First-principles data

fluorinated anatase TiO2(001), with 4.7 terminal F per nm², recoil ejection of TiF from the surface, single trajectory, recoil energy 15.42 eV, whole TiF group kicked along the outward surface normal, 4 Ti–O bonds to the surface, group's Ti atom 1.45 Å below the topmost atom, 1.28 nm² cell, 0 K
functional: r2SCAN molecular dynamics
potential energy gain after 94.18 fs: 11.12 eV
potential energy gain after 111.55 fs: 10.29 eV
potential energy gain after 131.7 fs: 11.55 eV

rearranged amorphous Si₃N₄ with NH₂ and NH, then modified by adding 0.9 HCl per nm², recoil ejection of Cl from the surface, Cl atom 0.42 Å below the topmost atom, with 1 Cl-Si bond to the surface, 6.127 eV recoil along the outward surface normal, 1.16 nm² cell, 0 K, single trajectory
functional: r2SCAN molecular dynamics
remark: the fragment may still share charge with the slab where its flight was stopped; a learned potential made the glass
potential energy gain after 10.3 fs: 1.03 eV
potential energy gain after 19.3 fs: 2.07 eV
potential energy gain after 31.3 fs: 3.06 eV
potential energy gain after 44.8 fs: 3.73 eV
potential energy gain after 59.8 fs: 4.13 eV